First-principles data

[r²SCAN] tetragonal Cr1 Si2 (I4/mmm, #139): E_form = -0.27 eV/atom; vs experiment: Cr1 Si2 (P6222): formation enthalpy = -23.1 kcal/mol (298 K)
[GGA-PBEsol] Li2CdGeS2Te2 (Fmm2): E_form = -0.63 eV/atom